Computed values

With optB88-vdW//r2SCAN+rVV10, we obtain for the reaction Ru(EtCp)2 → C14H17Ru* + H* (by C-H scission; Ru(EtCp)2 = bis(ethylcyclopentadienyl)ruthenium) at a full inhibitor layer of aniline (bound by aniline → C6H6N* + ½ H2; 2.0 per nm²) on bare W(110) slab (in-plane cell area 1.48 nm²) (remark: not checked against measurements) a saddle-point energy relative to the isolated reactants of -0.38 eV, an activation barrier relative to the adsorbed state of 0.83 eV, a change in transition-state energy due to the inhibitor (inhibited − uninhibited, most favorable site on each) of 2.74 eV and a reaction energy from the separated reactants to the adsorbed products of -1.29 eV.
With rev-vdW-DF2//r2SCAN+rVV10, we obtain for the reaction Ru(tmm)(CO)3 → C7H5O3Ru* + H* (by C-H scission; Ru(tmm)(CO)3 = tricarbonyl(trimethylenemethane)ruthenium) at a full inhibitor layer of butylphosphonic acid (bound by BuPO3H2 → PC4H10O3* + ½ H2; 5.7 per nm²), less one molecule per cell, on bare Ru(0001) slab (in-plane cell area 1.57 nm²) (remark: not checked against measurements; the reference layer relaxed to a lower form; the top may be a constrained point on the way into the layer) a saddle-point energy relative to the isolated reactants of 2.02 eV and a change in transition-state energy due to the inhibitor (inhibited − uninhibited, most favorable site on each) of 5.06 eV.
Calculations on the reaction O-H* + SiH2Cl2 → O-SiH2Cl* + HCl on amorphous Al2O3 film surface with an areal OH density of 7.2/nm² (in-plane cell area 1.11 nm²) with optB88-vdW//r2SCAN+rVV10 (remark: r2SCAN+rVV10 missed its lab check on barriers; one patch of a glass that a learned potential made; other bonds change too; the saddle covers only part of the step; the slab has a lower form) yield a saddle-point energy relative to the isolated reactants of -0.88 eV.
Calculations on the reaction O-H* + HfCpCl3 → O-Hf(C5H5)Cl2* + HCl (HfCpCl3 = trichloro(cyclopentadienyl)hafnium) at a full inhibitor layer of acetic acid (bound by AcOH + OH* → C2H3O2* + H2O; 3.4 per nm²) on amorphous SiO2 film surface with an areal OH density of 4.1/nm² (in-plane cell area 1.45 nm²) with r2SCAN+rVV10 (remark: not checked against measurements; an unconfirmed saddle; one patch of a glass that a learned potential made; the slab has a lower form) yield a saddle-point energy relative to the isolated reactants of 0.63 eV, an activation barrier relative to the adsorbed state of 1.55 eV and a change in transition-state energy due to the inhibitor (inhibited − uninhibited, most favorable site on each) of 1.04 eV.
Calculations on the reaction O-[C3H9Si]* + Ru(EtCp)2 → O-Ru(EtCp)* + [C3H9Si]EtCp (Ru(EtCp)2 = bis(ethylcyclopentadienyl)ruthenium) at a full inhibitor layer of (dimethylamino)trimethylsilane (bound by SiMe3(NMe2) + H* → SiC3H9* + C2H7N; 2.5 per nm²), less one molecule per cell, on amorphous HfO2 with 6.7 OH per nm² (1.19 nm² cell) with r2SCAN+rVV10 (remark: not checked against measurements; a higher saddle may lie on the way; an unconfirmed saddle; one patch of a glass that a learned potential made) yield a saddle-point energy relative to the isolated reactants of 3.40 eV and an activation barrier relative to the adsorbed state of 4.45 eV.
With r2SCAN+rVV10, we obtain for the reaction N-H* + TiBr4 → N-TiBr3* + HBr on amorphous Si3N4 with 4.3 NH2 and 4.3 NH per nm² (1.16 nm² cell) (remark: this method missed its lab check on barriers; its edge-sharing tetrahedra may be unusually reactive; one patch of a glass that a learned potential made; the saddle may be that of another motion; the slab has a lower form) a saddle-point energy relative to the isolated reactants of -0.49 eV.
Calculations on the reaction MoOCl4 → MoOCl3* + Cl* at a full inhibitor layer of butanethiol (bound by BuSH → C4H9S* + ½ H2; 5.9 per nm²), less one molecule per cell, on bare Mo(110) slab (in-plane cell area 1.54 nm²) with rev-vdW-DF2//r2SCAN+rVV10 (remark: not checked against measurements; an unconfirmed saddle; the inhibitors move aside, over an unknown barrier) yield a saddle-point energy relative to the isolated reactants of -4.39 eV.
With r2SCAN+rVV10, we obtain for the reaction Hf(NMe2)4 → Hf(NMe2)3* + NMe2* (Hf(NMe2)4 = tetrakis(dimethylamido)hafnium) at a full inhibitor layer of 1-hexyne (bound by BuCCH → C6H9* + ½ H2; 6.1 per nm²), less one molecule per cell, on bare Cu(111) slab (in-plane cell area 1.48 nm²) (remark: not checked against measurements; a surface atom is drawn up, over an unknown barrier; from a constrained structure, not a true saddle; its electronic state is in doubt; the inhibitors move aside, over an unknown barrier) a saddle-point energy relative to the isolated reactants of 3.62 eV and an activation barrier relative to the adsorbed state of 4.42 eV.